Calculated properties

crystal  system  theory  remark  stable charge across the gap of amorphous InGaZn4O7 [e]
substitutional Zn on an Al site near the amorphous Al2O3/amorphous InGaZn4O7 interface  0.9 Å from interface 1 in a-Al2O3, coordinated by 4 O  TASK  one site in one model; shallow levels aren't counted  -1